Calculated properties

Q: What does G0W0@r²SCAN (with r²SCAN's spin-orbit coupling added) give for AgHg2AlTe4 (silver mercury aluminum telluride) (#121)?
A: The calculated lowest direct G₀W₀ quasiparticle gap including SOC is 0.78 eV and the smallest vertical gap minus band gap by single-shot GW including spin-orbit effects is 0.00 eV.

Task: estimate the G0W0@r²SCAN (with r²SCAN's spin-orbit coupling added) result for β-GaAlO3.
Answer: calculated lowest direct G₀W₀ quasiparticle gap including SOC 6.34 eV and smallest vertical gap minus band gap by single-shot GW including spin-orbit effects 0.13 eV

Task: estimate the G0W0@r²SCAN (with r²SCAN's spin-orbit coupling added) result for SrAl2GeO6 (#14).
Answer: calculated lowest direct G₀W₀ quasiparticle gap including SOC 6.83 eV and smallest vertical gap minus band gap by single-shot GW including spin-orbit effects 0.00 eV

Q: What does G0W0@r²SCAN give for Li2O (Fm-3m)?
A: The calculated lowest direct G₀W₀ quasiparticle gap including SOC is 8.65 eV and the smallest vertical gap minus band gap by single-shot GW including spin-orbit effects is 0.48 eV.

Task: estimate the G0W0@r²SCAN result for BeSiP2 (#26).
Answer: calculated lowest direct G₀W₀ quasiparticle gap including SOC 2.15 eV and smallest vertical gap minus band gap by single-shot GW including spin-orbit effects 0.35 eV

Task: estimate the G0W0@r²SCAN (with r²SCAN's spin-orbit coupling added) result for NH4AlGeO4 (I-4).
Answer: calculated lowest direct G₀W₀ quasiparticle gap including SOC 7.56 eV and smallest vertical gap minus band gap by single-shot GW including spin-orbit effects 0.00 eV

Task: estimate the G0W0@r²SCAN (with r²SCAN's spin-orbit coupling added) result for Cs2BiSb (P212121).
Answer: calculated lowest direct G₀W₀ quasiparticle gap including SOC 1.12 eV and smallest vertical gap minus band gap by single-shot GW including spin-orbit effects 0.00 eV

Task: estimate the G0W0@r²SCAN (with r²SCAN's spin-orbit coupling added) result for pyrochlore Y2Zr2O7.
Answer: calculated lowest direct G₀W₀ quasiparticle gap including SOC 4.96 eV and smallest vertical gap minus band gap by single-shot GW including spin-orbit effects 0.02 eV

Task: estimate the G0W0@r²SCAN result for Th3P4-type Ti3N4 (#220).
Answer: calculated lowest direct G₀W₀ quasiparticle gap including SOC 0.95 eV and smallest vertical gap minus band gap by single-shot GW including spin-orbit effects 0.00 eV

Task: estimate the G0W0@r²SCAN result for Si8BC8P (#156).
Answer: calculated lowest direct G₀W₀ quasiparticle gap including SOC 3.64 eV and smallest vertical gap minus band gap by single-shot GW including spin-orbit effects 1.81 eV

Q: What does G0W0@r²SCAN give for Mg2Ni2Al2O9 (P-3c1)?
A: The calculated lowest direct G₀W₀ quasiparticle gap including SOC is 2.66 eV and the smallest vertical gap minus band gap by single-shot GW including spin-orbit effects is 0.04 eV.

Task: estimate the G0W0@r²SCAN (with r²SCAN's spin-orbit coupling added) result for ordered GaSb0.5As0.5 (#31).
Answer: calculated lowest direct G₀W₀ quasiparticle gap including SOC 0.43 eV and smallest vertical gap minus band gap by single-shot GW including spin-orbit effects 0.00 eV

Task: estimate the G0W0@r²SCAN result for LiAlC (lithium aluminum carbide) (#216).
Answer: calculated lowest direct G₀W₀ quasiparticle gap including SOC 4.59 eV and smallest vertical gap minus band gap by single-shot GW including spin-orbit effects 2.72 eV

Task: estimate the G0W0@r²SCAN (with r²SCAN's spin-orbit coupling added) result for TlTaW2Se6 (thallium tantalum tungsten selenide) (#189).
Answer: calculated lowest direct G₀W₀ quasiparticle gap including SOC 1.25 eV and smallest vertical gap minus band gap by single-shot GW including spin-orbit effects 0.30 eV

Q: What does G0W0@r²SCAN (with r²SCAN's spin-orbit coupling added) give for Zn2SeS (P-4m2)?
A: The calculated lowest direct G₀W₀ quasiparticle gap including SOC is 3.00 eV and the smallest vertical gap minus band gap by single-shot GW including spin-orbit effects is 0.00 eV.

Task: estimate the G0W0@r²SCAN (with r²SCAN's spin-orbit coupling added) result for olivine-type Ca2GeS4.
Answer: calculated lowest direct G₀W₀ quasiparticle gap including SOC 4.60 eV and smallest vertical gap minus band gap by single-shot GW including spin-orbit effects 0.07 eV

Task: estimate the G0W0@r²SCAN result for beta-FeSi2.
Answer: calculated lowest direct G₀W₀ quasiparticle gap including SOC 1.20 eV and smallest vertical gap minus band gap by single-shot GW including spin-orbit effects 0.01 eV

Q: What does G0W0@r²SCAN give for LiScS2 (lithium scandium sulfide) (#186)?
A: The calculated lowest direct G₀W₀ quasiparticle gap including SOC is 4.45 eV and the smallest vertical gap minus band gap by single-shot GW including spin-orbit effects is 0.81 eV.

Q: What does G0W0@r²SCAN (with r²SCAN's spin-orbit coupling added) give for HfSnS3 (hafnium tin sulfide) (#14)?
A: The calculated lowest direct G₀W₀ quasiparticle gap including SOC is 2.09 eV and the smallest vertical gap minus band gap by single-shot GW including spin-orbit effects is 0.00 eV.

Task: estimate the G0W0@r²SCAN (with r²SCAN's spin-orbit coupling added) result for ZrO2 (zirconium oxide) (#137).
Answer: calculated lowest direct G₀W₀ quasiparticle gap including SOC 6.14 eV and smallest vertical gap minus band gap by single-shot GW including spin-orbit effects 0.08 eV

Q: What does G0W0@r²SCAN (with r²SCAN's spin-orbit coupling added) give for InAs (indium arsenide) (#55)?
A: The calculated lowest direct G₀W₀ quasiparticle gap including SOC is 0.29 eV and the smallest vertical gap minus band gap by single-shot GW including spin-orbit effects is 0.00 eV.

Task: estimate the G0W0@r²SCAN (with r²SCAN's spin-orbit coupling added) result for RbBa2HfO4F (#140).
Answer: calculated lowest direct G₀W₀ quasiparticle gap including SOC 6.46 eV and smallest vertical gap minus band gap by single-shot GW including spin-orbit effects 0.17 eV

Q: What does G0W0@r²SCAN (with r²SCAN's spin-orbit coupling added) give for CaHf(BO3)2 (#148)?
A: The calculated lowest direct G₀W₀ quasiparticle gap including SOC is 8.26 eV and the smallest vertical gap minus band gap by single-shot GW including spin-orbit effects is 0.00 eV.

Task: estimate the G0W0@r²SCAN (with r²SCAN's spin-orbit coupling added) result for Sr2CdBiAs (Cmc21).
Answer: calculated lowest direct G₀W₀ quasiparticle gap including SOC 0.65 eV and smallest vertical gap minus band gap by single-shot GW including spin-orbit effects 0.00 eV

Q: What does G0W0@r²SCAN (with r²SCAN's spin-orbit coupling added) give for chalcopyrite ZnGeAs2?
A: The calculated lowest direct G₀W₀ quasiparticle gap including SOC is 1.05 eV and the smallest vertical gap minus band gap by single-shot GW including spin-orbit effects is 0.00 eV.

Task: estimate the G0W0@r²SCAN (with r²SCAN's spin-orbit coupling added) result for Cd2InAsS2 (#44).
Answer: calculated lowest direct G₀W₀ quasiparticle gap including SOC 1.33 eV and smallest vertical gap minus band gap by single-shot GW including spin-orbit effects 0.00 eV

Q: What does G0W0@r²SCAN (with r²SCAN's spin-orbit coupling added) give for ordered CsW1.5Mo1.5Te1.5Se1.5 (#174)?
A: The calculated lowest direct G₀W₀ quasiparticle gap including SOC is 0.62 eV and the smallest vertical gap minus band gap by single-shot GW including spin-orbit effects is 0.13 eV.

Q: What does G0W0@r²SCAN (with r²SCAN's spin-orbit coupling added) give for PbNb2O6 (P-31m)?
A: The calculated lowest direct G₀W₀ quasiparticle gap including SOC is 3.71 eV and the smallest vertical gap minus band gap by single-shot GW including spin-orbit effects is 0.26 eV.

Q: What does G0W0@r²SCAN (with r²SCAN's spin-orbit coupling added) give for Ga2Ge2O7 (#12)?
A: The calculated lowest direct G₀W₀ quasiparticle gap including SOC is 5.51 eV and the smallest vertical gap minus band gap by single-shot GW including spin-orbit effects is 0.17 eV.

Task: estimate the G0W0@r²SCAN (with r²SCAN's spin-orbit coupling added) result for HgI2 (P63/mmc).
Answer: calculated lowest direct G₀W₀ quasiparticle gap including SOC 1.32 eV and smallest vertical gap minus band gap by single-shot GW including spin-orbit effects 0.02 eV

Q: What does G0W0@r²SCAN give for Be2AlVO6 (beryllium aluminum vanadium oxide) (#5)?
A: The calculated lowest direct G₀W₀ quasiparticle gap including SOC is 3.39 eV and the smallest vertical gap minus band gap by single-shot GW including spin-orbit effects is 0.00 eV.

Q: What does G0W0@r²SCAN (with r²SCAN's spin-orbit coupling added) give for MgGeTeO6 (#149)?
A: The calculated lowest direct G₀W₀ quasiparticle gap including SOC is 5.74 eV and the smallest vertical gap minus band gap by single-shot GW including spin-orbit effects is 0.10 eV.